According to r²SCAN, an O atom (neighbours Zn at 2.00 Å (which has 4 O), Zn at 2.02 Å (4 O), In at 2.20 Å (5 O), Zn at 2.20 Å (5 O); 3.04 Å from the defect) at an O vacancy holding one H (charge 0; as H on metal; the missing O was bonded to 1 In and 3 Zn; nearest metals Zn at 1.6 Å, In at 2.1 Å, Zn at 2.1 Å, Zn at 2.1 Å and Zn at 3.1 Å) in amorphous indium zinc oxide with an atomic In:Zn ratio of 1:3 (remark: a learned potential made the glass; it may ionize in a larger cell; this form is never the stable one in HSE06) has a net s spin on the atom (in its PAW sphere) of 0.006 electrons and a net p spin on the atom (in its PAW sphere) of 0.059 electrons.
At the LAK on r2SCAN geometries level, an O atom (neighbours Ga at 1.81 Å (which has 4 O), Zn at 1.90 Å (4 O), Zn at 1.97 Å (5 O); 2.46 Å from the defect) at an O vacancy with two H 3.8 and 4.0 Å away (charge +1; as unbonded H and H on metal; the missing O was bonded to 3 Ga; the metals nearest to the vacant site are Ga at 1.7 Å, Ga at 2.1 Å, Ga at 2.5 Å, Ga at 3.0 Å and Ga at 3.4 Å) in amorphous gallium zinc oxide with an atomic Ga:Zn ratio of 5:1 (remark: a learned potential made the glass; this form is never the stable one in HSE06) shows a net s spin on the atom (in its PAW sphere) of 0.003 electrons and a net p spin on the atom (in its PAW sphere) of 0.057 electrons.
According to HSE06 on r2SCAN geometries, an O atom (neighbours Ga at 1.87 Å (which has 5 O), Ga at 1.90 Å (4 O), Ga at 1.90 Å (3 O); 2.95 Å from the defect) at an O vacancy with one H 2.3 Å away (charge 0; as H on metal; the missing O was bonded to 1 In and 2 Ga; the metals nearest to the vacant site are Ga at 1.7 Å, Ga at 2.0 Å, In at 2.2 Å, Zn at 3.1 Å and Ga at 3.2 Å) in amorphous In-Ga-Zn oxide (In:Ga:Zn = 1:4:1) (remark: a learned potential made the glass; this form is never the stable one in HSE06) has a net s spin on the atom (in its PAW sphere) of 0.008 electrons and a net p spin on the atom (in its PAW sphere) of 0.041 electrons.
According to r²SCAN, an H atom (neighbours In at 1.68 Å (which has 3 O); nearest O at 2.36 and 2.58 Å) at an O vacancy with one H 2.4 Å away (charge 0; as H on metal; the missing O was bonded to 2 In and 1 Zn; the metals nearest to the vacant site are In at 1.9 Å, In at 2.3 Å, Zn at 2.4 Å, In at 3.2 Å and Zn at 3.3 Å) in reduced-density amorphous InGaZnO4 (ρ = 5.53 g cm⁻³) (remark: a learned potential made the glass; this form is never the stable one in HSE06) has a net s spin on the atom (in its PAW sphere) of 0.019 electrons.